r²SCAN gives a substrate-free layer, 4.12 nm thick, parallel to the (001) plane of NbAs (space group I41md) (28 atomic planes, asymmetric termination (top: Nb), 300 K, I ∥ in-plane <100> axis of higher conductance, from atomic-sphere weights) (remark: magnetic here, unlike the bulk, perhaps spuriously; very sensitive to the Fermi level) a fraction of the ballistic conductance carried by layer 1 from the top (Nb) of 18.3 %, a fraction of the ballistic conductance carried by layer 2 from the top (As) of 1.3 %, a fraction of the ballistic conductance carried by layer 3 from the top (Nb) of 9.2 %, a fraction of the ballistic conductance carried by layer 4 from the top (As) of 0.9 %, a fraction of the ballistic conductance carried by layer 5 from the top (Nb) of 6.6 % and a fraction of the ballistic conductance carried by layer 6 from the top (As) of 0.8 %.
r²SCAN gives a substrate-free layer, 0.36 nm thick, parallel to the (101) plane of Ru2Al3 (space group I4/mmm) (6 atomic layers, symmetric Al termination, as-cut d12 = 0.58 Å to the subsurface Al layer, T = 300 K, I ∥ [010], atomic-sphere projection) (remark: partly reconstructed from the ideal cut) a fraction of the ballistic conductance carried by layer 1 from the top (Al) of 3.8 %, a fraction of the ballistic conductance carried by layer 2 from the top (Al) of 4.4 % and a fraction of the ballistic conductance carried by layer 3 from the top (Ru) of 41.9 %.
r²SCAN gives a free-standing 3.11 nm thick (110) film of CuAl2 (space group I4/mcm) (29 atomic layers, both faces Al-terminated and cut 1.35 Å above the next Al layer, with 4.9 N atoms/nm² adsorbed in an ordered layer on the top face, 300 K, current along [001], by projection on atomic spheres) a fraction of the ballistic conductance carried by the adsorbed N atoms of 2.1 %, a fraction of the ballistic conductance carried by layer 1 from the top (Al) of 2.3 %, a fraction of the ballistic conductance carried by layer 2 from the top (Al) of 0.7 %, a fraction of the ballistic conductance carried by layer 3 from the top (Cu) of 6.3 %, a fraction of the ballistic conductance carried by layer 4 from the top (Al) of 1.5 % and a fraction of the ballistic conductance carried by layer 5 from the top (Al) of 2.8 %.
r²SCAN predicts that a freestanding nanowire (growth direction [100], diameter 0.94 nm) of Al3Zr (space group I4/mmm) (D023, Al12Zr4 per 16-atom repeat, 300 K, conduction along the wire, partitioned by projection onto atomic spheres) (remark: magnetic here, unlike the bulk, perhaps spuriously; its moments gain little, and may vanish with more k-points) has a relative contribution of under-coordinated atoms to the ballistic conductance of 99.0 %.